[DFT (r2SCAN)] Y6CoBi2 in P-62m: net magnetization = 0.39 μB per atom
[DFT (r2SCAN)] Hf3ZrN4 in P-6m2: net magnetization = 0.00 μB per atom
[r²SCAN+rVV10] melilite-type Ba2ZnGe2O7: net magnetization = 0.00 μB per atom
[r²SCAN+rVV10] TiRh3Zn2 in P-3m1: net magnetization = 0.00 μB per atom
[r²SCAN+rVV10] fluoborite (Mg3(BO3)F3): net magnetization = 0.00 μB per atom
[DFT (r2SCAN)] Hf20Ag3Sn12Ge in P-31m: net magnetization = 0.00 μB per atom
[DFT (r2SCAN)] α-Dy2S3 (remark: 4f moments left out): net magnetization = 0.00 μB per atom
[DFT (r2SCAN)] CuSe6Br2 in P-1: net magnetization = 0.00 μB per atom
[r²SCAN+rVV10] Ru2Pt in P63/mmc: net magnetization = 0.00 μB per atom
[DFT (r2SCAN)] Ti3WMo2B4 in Pm: net magnetization = 0.00 μB per atom
[DFT (r2SCAN)] Zr5Si2Te2 in Cmce: net magnetization = 0.00 μB per atom
[DFT (r2SCAN)] Rb2ZrO(P2O7) in Pnma: net magnetization = 0.00 μB per atom
[r²SCAN+rVV10] Cs2Mg3SnP4 in Cm: net magnetization = 0.00 μB per atom
[r²SCAN+rVV10] Rb4SCl2 in I41/amd: net magnetization = 0.00 μB per atom
[r²SCAN+rVV10] V2O3(OH)2 in C2/m: net magnetization = 0.22 μB per atom
[r²SCANh] In15IrSe16S8 in Cm: net magnetization = 0.00 μB per atom
[DFT (r2SCAN)] Y4Si3 in I-43d: net magnetization = 0.00 μB per atom
[r²SCAN+rVV10] Heusler ScNi2Sn in Fm-3m: net magnetization = 0.00 μB per atom
[DFT (r2SCAN)] Ag16AlB15Se32 in I-4: net magnetization = 0.00 μB per atom
[r²SCAN+rVV10] Sc7Rh2Te2 in Imm2: net magnetization = 0.00 μB per atom
[r²SCAN+rVV10] BaHfS3 in Pnma: net magnetization = 0.00 μB per atom
[DFT (r2SCAN)] V9Te8 in P1: net magnetization = 0.00 μB per atom
[DFT (r2SCAN)] Ho2V2O7 in Fd-3m (remark: 4f moments left out): net magnetization = 0.18 μB per atom
[DFT-PBEsol] TiTa2Nb2 in I4/mmm: net magnetization = 0.00 μB per atom
[r²SCAN+rVV10] Rb5O2 in C2/c: net magnetization = 0.00 μB per atom
[DFT (r2SCAN)] NbCd8Zn7Si16P32 in C2: net magnetization = 0.05 μB per atom
[r²SCAN+U] Sr15Ni16MoO48 in P1 (remark: the magnetic order is undecided): net magnetization = 0.05 μB per atom
[DFT (r2SCAN)] Ca2ZnAs2 in Cmc21: net magnetization = 0.00 μB per atom
[DFT (r2SCAN)] Sr16Sc31SbO64 in Cm: net magnetization = 0.00 μB per atom
[DFT (r2SCAN)] LiCa2NiN2 in Pmmm: net magnetization = 0.00 μB per atom
[r²SCAN+rVV10] La16CoCu15Sb32 in I-42m (remark: the magnetic order is undecided): net magnetization = 0.00 μB per atom
[DFT (r2SCAN)] Cs3MgF5 in P4/mmm: net magnetization = 0.00 μB per atom